Calculated properties

At the r²SCAN with spin-orbit coupling level, monoclinic CdAgTlSe₂ in P2/m shows a r²SCAN band gap including spin–orbit coupling of 0.55 eV.
At the r²SCAN with spin-orbit coupling level, rhombohedral Y₄Ge₂BrCl₃ in R3m shows a r²SCAN band gap including spin–orbit coupling of 0.22 eV.
At the r²SCAN with spin-orbit coupling level, tetragonal Au₂CaO₄ in I4₁/a shows a r²SCAN band gap including spin–orbit coupling of 1.91 eV.
According to r²SCAN with spin-orbit coupling, La3SbO3F3 in R-3m has a r²SCAN band gap including spin–orbit coupling of 1.36 eV.
According to r²SCAN with spin-orbit coupling, rhombohedral Bi2Se3 in R-3m has a r²SCAN band gap including spin–orbit coupling of 0.00 eV. Experimentally, it has a band gap of 0.27 eV (tetradymite, 298 K).
According to r²SCAN with spin-orbit coupling, tetragonal Cu₂AgLiI₄ in P4̄2m has a r²SCAN band gap including spin–orbit coupling of 2.03 eV.